DFT results

formula & symmetry & functional & result \\
\hline
tetragonal Ru2TcHf3 & #123 & DFT (r2SCAN) & bare conduction-electron plasma energy E_p 5.30 eV; smallest principal Drude plasma energy ħω_p 4.96 eV; energy of the lowest-lying plasmon 12.93 eV; solar absorptance at zero transmittance 47 %; daylight transmission at 10 nm thickness 21 %; energy width ΔE of the hyperbolic window 0.00 eV \\
orthorhombic Zn8CuRh2 & #71 & DFT (r2SCAN) & bare conduction-electron plasma energy E_p 5.32 eV; smallest principal Drude plasma energy ħω_p 3.64 eV; energy of the lowest-lying plasmon 13.42 eV; −Re(ε)/Im(ε) at a wavelength of 633 nm 0.65; solar absorptance at zero transmittance 31 %; daylight transmission at 10 nm thickness 29 % \\